Calculated properties

[LDA] AbA-BcB-AbA-BcB-AbA-stacked 5-layer WSe2, atomic planes listed from the bottom, A/B/C for anions and a/b/c for cations (remark: not checked against measurements): spacing between the facing atomic planes of layers 1 and 2 (from the bottom) = 3.078 Å, spacing between the facing atomic planes of layers 2 and 3 (from the bottom) = 3.088 Å, spacing between the facing atomic planes of layers 3 and 4 (from the bottom) = 3.088 Å, spacing between the facing atomic planes of layers 4 and 5 (from the bottom) = 3.078 Å
[ωB97M-V/SMD//B3LYP-D4] H2PO4⁻-assisted hydrolysis of the Si–O bond in Si(OH)3-OSiH3 (SiO2 cluster model) in aqueous solution, 3 additional explicit water molecules, 1 M etchant, associative mechanism (remark: this method missed its lab check): Gibbs energy barrier at 25 °C (largest rise from the reactants or any minimum reached first) = 57.1 kJ/mol, log10 of the Eyring rate per bond in s⁻¹ (25 °C, 1 mol/L of etchant) = 2.8, log10 of the second-order Eyring rate constant per bond in L mol⁻¹ s⁻¹ (25 °C, dilute limit) = 2.8
[r2SCAN+rVV10] cluster of 6 Au atoms on the bare ZrN(100) surface, most stable flat-lying geometry: shortest Au-Au distance within the cluster = 2.58 Å, shortest distance to a surface Zr atom = 2.81 Å, net Bader charge on the cluster = -2.74 e, net Hirshfeld spin moment on the cluster = 0.0 μB, adhesion energy against the free cluster frozen in this shape (positive if bound) = 12.25 eV
[HSE06] V_O defect in the vicinity of the polar-face 4H-SiC/nitrided SiO2 interface, 0.6 Å into the amorphous SiO2 from interface 2, the C face, (000-1), of 4H-SiC against nitrided SiO2, at a site bonded to 1 C + 1 Si (remark: one site in one model; one charge is only metastable; this method missed its lab check; includes rebonding): mass-weighted displacement ΔQ between the charge states (0/-2) = 14.0 amu^½ Å
[r²SCAN] tantalum heminitride (Ta2N) (space group P-31m), Cl bound to the N vacancy, energetically preferred N site, 6 Ta in the coordination shell of Cl: vibrational energy ħω of Cl in the fixed host (lowest of three modes) = 45 meV, vibrational energy ħω of Cl in the fixed host (middle of three modes) = 45 meV, vibrational energy ħω of Cl in the fixed host (highest of three modes) = 45 meV
[PBEsol ΔSCF on r2SCAN+rVV10 geometries] (0001) face of ruthenium with 25% of its hcp hollows filled by oxygen in a 2×2 superstructure, C atom (bonded to 4 C) of intact adsorbed tBuCOOH, coverage 0.99 × 10¹⁴ cm⁻² (remark: its lab check passed, but had no case like this; the hole is probably overscreened in this small cell): core-level C 1s binding energy (from the Fermi level, calibrated to one measured line) = 285.63 eV
[ωB97M-V with measured sublimation enthalpies] the reaction AlI3(g) + 1/4 [CuCl]4(g) → Cu(s) + AlClI2(g) + 1/2 I2(g) (remark: this method missed its lab check): reaction enthalpy at 298 K = 0.01 eV
[r2SCAN+rVV10] Se vacancy with added 2 F near the interface of amorphous HfO2 on monolayer WSe2, 1.6 Å inside the WSe2 monolayer, measured from interface 1 (remark: one site in one model; one charge is only metastable; the same calculation in HSE06 missed its lab check): transition level above valence band of monolayer WSe2 (-2/-3) = 1.57 eV, transition level above valence band of monolayer WSe2 (-3/-4) = 1.68 eV